Simulation summary

PBEsol predicts that Ti2MoAl8Ni in P3m1, no. 156 has a formation energy per atom of -0.28 eV/atom.
HSE06 gives Rb2PdF3Br in Amm2, no. 38 a formation energy per atom of -2.08 eV/atom.